{"compound": "C5Si4Ti", "space_group": "P3m1", "method": "GFN1-xTB (tight binding)", "elastic constant C13 [GPa]": 95.73, "elastic constant C33 [GPa]": 355.1, "elastic constant C44 [GPa]": 68.94, "Poisson's ratio (Hill average)": 0.282}
{"compound": "O3SnZn", "space_group": "R32", "method": "DFT-PBEsol", "elastic constant C13 [GPa]": 110.7, "elastic constant C33 [GPa]": 248.0, "elastic constant C44 [GPa]": 52.55, "Poisson's ratio (Hill average)": 0.352, "longitudinal speed of sound in a polycrystal [km/s]": 6.023, "transverse speed of sound in a polycrystal [km/s]": 2.880}
{"compound": "LaMnAs", "space_group": "P4/nmm", "method": "rVV10", "elastic constant C13 [GPa]": 49.56, "elastic constant C33 [GPa]": 64.69, "elastic constant C44 [GPa]": 45.65, "largest spin moment on one atom [μB]": 1.713, "Poisson's ratio (Hill average)": 0.252, "longitudinal speed of sound in a polycrystal [km/s]": 4.194}
{"compound": "Sc3Zr", "space_group": "P4/mmm", "method": "DFT (LDA)", "elastic constant C13 [GPa]": 55.53, "elastic constant C33 [GPa]": 92.97, "elastic constant C44 [GPa]": 44.21, "Poisson's ratio (Hill average)": 0.300, "longitudinal speed of sound in a polycrystal [km/s]": 5.079, "transverse speed of sound in a polycrystal [km/s]": 2.717}
{"compound": "Pt2Ta", "space_group": "I4/mmm", "method": "rev-vdW-DF2", "elastic constant C13 [GPa]": 181.7, "elastic constant C33 [GPa]": 475.6, "elastic constant C44 [GPa]": 97.46, "Poisson's ratio (Hill average)": 0.371}
{"compound": "LaScO2S", "space_group": "P4mm", "method": "DFT-PBEsol", "elastic constant C13 [GPa]": 71.42, "elastic constant C33 [GPa]": 111.5, "elastic constant C44 [GPa]": 21.35, "Poisson's ratio (Hill average)": 0.329, "longitudinal speed of sound in a polycrystal [km/s]": 5.707, "transverse speed of sound in a polycrystal [km/s]": 2.880}
{"compound": "Ca4HIN2", "space_group": "R-3m", "method": "DFT-HSE06", "elastic constant C13 [GPa]": 20.76, "elastic constant C33 [GPa]": 82.64, "elastic constant C44 [GPa]": 28.24, "Poisson's ratio (Hill average)": 0.219, "longitudinal speed of sound in a polycrystal [km/s]": 5.523, "transverse speed of sound in a polycrystal [km/s]": 3.313}
{"compound": "CaLi2O4Ti", "space_group": "I-42m", "method": "DFT-PBEsol", "elastic constant C13 [GPa]": 57.80, "elastic constant C33 [GPa]": 76.87, "elastic constant C44 [GPa]": 35.40, "Poisson's ratio (Hill average)": 0.327, "longitudinal speed of sound in a polycrystal [km/s]": 6.400, "transverse speed of sound in a polycrystal [km/s]": 3.247}
{"compound": "AuCa2Pd", "space_group": "P4/mmm", "method": "BLYP", "elastic constant C13 [GPa]": 35.10, "elastic constant C33 [GPa]": 88.90, "elastic constant C44 [GPa]": 26.50, "Poisson's ratio (Hill average)": 0.285, "longitudinal speed of sound in a polycrystal [km/s]": 3.664, "transverse speed of sound in a polycrystal [km/s]": 2.008}
{"compound": "BeMgP4Si2", "space_group": "I-4", "method": "DFT-PBEsol", "elastic constant C13 [GPa]": 66.19, "elastic constant C33 [GPa]": 129.4, "elastic constant C44 [GPa]": 59.49, "Poisson's ratio (Hill average)": 0.273, "longitudinal speed of sound in a polycrystal [km/s]": 7.858, "transverse speed of sound in a polycrystal [km/s]": 4.391}
{"compound": "AgCaCdLa", "space_group": "P4mm", "method": "DFT-HSE06", "elastic constant C13 [GPa]": 28.41, "elastic constant C33 [GPa]": 61.35, "elastic constant C44 [GPa]": 22.57, "Poisson's ratio (Hill average)": 0.289, "longitudinal speed of sound in a polycrystal [km/s]": 3.274, "transverse speed of sound in a polycrystal [km/s]": 1.785}
{"compound": "CsNaHgTe2", "space_group": "I-4m2", "method": "WC", "elastic constant C13 [GPa]": 11.88, "elastic constant C33 [GPa]": 25.24, "elastic constant C44 [GPa]": 9.53, "Poisson's ratio (Hill average)": 0.266, "longitudinal speed of sound in a polycrystal [km/s]": 2.357, "transverse speed of sound in a polycrystal [km/s]": 1.332}
{"compound": "Al2AsGaP2", "space_group": "I-4m2", "method": "DFT-PBEsol", "elastic constant C13 [GPa]": 60.13, "elastic constant C33 [GPa]": 123.0, "elastic constant C44 [GPa]": 58.02, "Poisson's ratio (Hill average)": 0.264, "Vickers hardness (empirical estimate) [GPa]": 6.856, "longitudinal speed of sound in a polycrystal [km/s]": 6.441}
{"compound": "AgFRaS", "space_group": "P4/nmm", "method": "HISS", "elastic constant C13 [GPa]": 41.87, "elastic constant C33 [GPa]": 70.74, "elastic constant C44 [GPa]": 31.19, "Poisson's ratio (Hill average)": 0.297, "longitudinal speed of sound in a polycrystal [km/s]": 3.516, "transverse speed of sound in a polycrystal [km/s]": 1.888}
{"compound": "NbW3", "space_group": "P4/mmm", "method": "DFT-HSE06", "elastic constant C13 [GPa]": 181.7, "elastic constant C33 [GPa]": 511.9, "elastic constant C44 [GPa]": 113.6, "Poisson's ratio (Hill average)": 0.305, "longitudinal speed of sound in a polycrystal [km/s]": 5.325, "transverse speed of sound in a polycrystal [km/s]": 2.821}
{"compound": "KLiMgTe2", "space_group": "I-4m2", "method": "DFT-PBEsol", "elastic constant C13 [GPa]": 9.86, "elastic constant C33 [GPa]": 36.76, "elastic constant C44 [GPa]": 3.19, "Poisson's ratio (Hill average)": 0.325}
{"compound": "TiNbMoAl", "space_group": "P4mm", "method": "DFT-HSE06", "elastic constant C13 [GPa]": 113.5, "elastic constant C33 [GPa]": 237.7, "elastic constant C44 [GPa]": 86.07, "Poisson's ratio (Hill average)": 0.285, "longitudinal speed of sound in a polycrystal [km/s]": 6.429, "transverse speed of sound in a polycrystal [km/s]": 3.523}
{"compound": "Co2RuW", "space_group": "P4/mmm", "method": "BEEF-vdW", "elastic constant C13 [GPa]": 186.0, "elastic constant C33 [GPa]": 423.0, "elastic constant C44 [GPa]": 200.8, "Poisson's ratio (Hill average)": 0.263, "longitudinal speed of sound in a polycrystal [km/s]": 6.052, "transverse speed of sound in a polycrystal [km/s]": 3.431}
{"compound": "F2RaSr", "space_group": "R-3m", "method": "DFT-PBEsol", "elastic constant C13 [GPa]": 22.95, "elastic constant C33 [GPa]": 56.49, "elastic constant C44 [GPa]": 15.94, "Poisson's ratio (Hill average)": 0.313, "longitudinal speed of sound in a polycrystal [km/s]": 3.309, "transverse speed of sound in a polycrystal [km/s]": 1.726}
{"compound": "CuRh2Sc", "space_group": "P4/mmm", "method": "DFT-HSE06", "elastic constant C13 [GPa]": 153.0, "elastic constant C33 [GPa]": 199.8, "elastic constant C44 [GPa]": 85.00, "Poisson's ratio (Hill average)": 0.344, "longitudinal speed of sound in a polycrystal [km/s]": 5.214, "transverse speed of sound in a polycrystal [km/s]": 2.539}
{"compound": "BeS5Zn4", "space_group": "I-4m2", "method": "HISS", "elastic constant C13 [GPa]": 67.92, "elastic constant C33 [GPa]": 125.2, "elastic constant C44 [GPa]": 56.11, "Poisson's ratio (Hill average)": 0.288, "longitudinal speed of sound in a polycrystal [km/s]": 6.047, "transverse speed of sound in a polycrystal [km/s]": 3.297}
{"compound": "InTa3", "space_group": "P4/mmm", "method": "DFT-HSE06", "elastic constant C13 [GPa]": 120.7, "elastic constant C33 [GPa]": 238.1, "elastic constant C44 [GPa]": 106.6, "Poisson's ratio (Hill average)": 0.282, "longitudinal speed of sound in a polycrystal [km/s]": 4.430, "transverse speed of sound in a polycrystal [km/s]": 2.440}
{"compound": "AuCsS2", "space_group": "P4/mbm", "method": "DFT-PBEsol", "elastic constant C13 [GPa]": 12.82, "elastic constant C33 [GPa]": 113.1, "elastic constant C44 [GPa]": 11.87, "Poisson's ratio (Hill average)": 0.286, "longitudinal speed of sound in a polycrystal [km/s]": 2.737, "transverse speed of sound in a polycrystal [km/s]": 1.498}
{"compound": "GeI6Na2Sn", "space_group": "R3", "method": "DFT-PBEsol", "elastic constant C13 [GPa]": 16.33, "elastic constant C33 [GPa]": 28.52, "elastic constant C44 [GPa]": 10.85, "Poisson's ratio (Hill average)": 0.328, "longitudinal speed of sound in a polycrystal [km/s]": 2.537, "transverse speed of sound in a polycrystal [km/s]": 1.284}